Calculated properties

According to DFT (PBE), LuPb2TaO6 (No. 146) has a mass density of 9.151 g/cc, a ⟨dNN⟩ of 2.119 Å, a lattice parameter a of 5.982 Å, a unit cell dimension c of 15.22 Å and an avg. NN distance at the Lu site (6 neighbors) of 2.264 Å.